First-principles data

| compound | symmetry | case | theory | remark | enthalpy of formation [eV atom⁻¹] | experimental value |
|---|---|---|---|---|---|---|
| ordered In$_{0.25}$Ga$_{0.75}$Te$_{0.5}$Se$_{0.5}$ | No. 156 | - | revPBE+D3(BJ) | doubtful: it includes the strain energy of another functional's geometry | -0.36 | - |
| SrPbNd4O8 | Amm2 | - | DFT (r2SCAN) | doubtful: it includes the strain energy of another functional's geometry | -3.16 | - |
| InGaS$_3$ | No. 194 | - | PET-MAD-S 1.6 (machine-learned potential) | - | -0.67 | - |
| GaAl$_2$P$_3$ | No. 44 | - | DFT (r2SCAN) | - | -0.67 | - |
| ordered LiGaSe$_{1.5}$Te$_{0.5}$ | No. 156 | - | PBE+D3(BJ) | - | -0.57 | - |
| Ba2GaTaO6 | Fm-3m | - | DFT (PBEsol) | - | -2.88 | - |
| Ba$_3$HfZr$_2$O$_9$ | No. 65 | - | DFT (PBEsol) | - | -3.46 | - |
| Al2BiSe4 | P4/nnc | - | DFT (PBEsol) | - | -0.71 | - |
| Y2Si2O7 | P21/m | - | DFT (PBEsol) | - | -3.30 | - |
| ordered Hf$_{0.5}$Zr$_{0.5}$Si$_{1.5}$Ge$_{0.5}$ | No. 8 | - | DFT (PBEsol) | - | -0.68 | - |
| ordered SnS$_{1.25}$Se$_{0.75}$ | No. 156 | - | PBE+D3(BJ) | - | -0.46 | - |
| BaPtZnGa | No. 160 | - | DFT (r2SCAN) | doubtful: it includes the strain energy of another functional's geometry | -0.67 | - |
| Y2Mn2O7 | Fd-3m | spins ferromagnetic | DFT (PBE) | doubtful: it includes the strain energy of another functional's geometry | -2.65 | - |
| YbPd2Pb2 | I4/mmm | - | DFT (PBEsol) | - | -0.38 | - |
| SrGe$_2$O$_5$ | No. 2 | - | SevenNet-0 (machine-learned potential) | - | -2.09 | - |
| TaI$_4$ (tantalum tetraiodide) | No. 124 | - | DFT (r2SCAN) | doubtful: it includes the strain energy of another functional's geometry | -0.55 | - |
| perovskite magnesium metagermanate | No. 62 | - | LAK | doubtful: it includes the strain energy of another functional's geometry | -2.29 | MgGeO3 (phase not stated): formation enthalpy = -1208.3 kJ/mol (298 K) |
| TiTaNi$_4$ | No. 216 | - | DFT (PBE) | - | -0.30 | - |
| ReSSe | No. 164 | - | DFT (LDA) | - | -0.39 | - |
| PbSb$_2$Te$_4$ | No. 119 | - | DFT (PBEsol) | - | -0.06 | - |
| ordered GaP$_{0.25}$As$_{0.75}$ | No. 160 | - | PBE+D3(BJ) | doubtful: it includes the strain energy of another functional's geometry | -0.32 | - |
| BiRuO$_3$ | No. 160 | - | DFT (LDA) | - | -1.21 | - |
| TbFe4As2 | P42/mnm, tetragonal | - | DFT (PBE) | - | -0.43 | - |
| HfTi$_2$N$_3$ | No. 164 | - | vdW-DF-cx | doubtful: it includes the strain energy of another functional's geometry | -2.17 | - |